Simulation summary

Calculations on the (10-11) surface of Cs3Y2Br9 (space group R-3c) (ending in Br (out of CsBr2) over Br, CsBr (out of CsBr2) and Y, from the bulk band edges) with HSE06 hybrid DFT yield an ionization potential of 7.70 eV.

Calculations on the (021) surface of BaRh2Si9 (space group C2/c) (ending in Si over BaRh, from the bulk band edges) with HSE06 hybrid DFT yield an ionization potential of 4.09 eV.